DFT results

[r2SCAN on HSE06 geometries] beta-silicon carbide, C vacancy next to a C vacancy, 3C polytype, charge +1, spin 1/2, about Cs symmetry, nucleus: C with 4 Si at 1.87 to 1.90 Å, 1.87 Å from the atom with the most spin, mean of 2 alike, the lower in isotropic coupling's size of 2 such (remark: in a test radical the isotropic part was over 25% off the all-electron value): isotropic ¹³C hyperfine coupling a = 13.0 MHz, axial ¹³C hyperfine coupling b (A∥ = a + 2b) = 2.07 MHz
[DD-PBE0 on HSE06 geometries] C (space group Fd-3m), Cl on C's site, charge +2, spin 1/2, about C3v symmetry, nucleus: C with 3 C at 1.48 Å and 1 Cl at 2.05 Å, with the most spin: isotropic ¹³C hyperfine coupling a = 120 MHz, axial ¹³C hyperfine coupling b (A∥ = a + 2b) = 70.3 MHz, net spin on the atom (in its Voronoi cell) = 0.563 electrons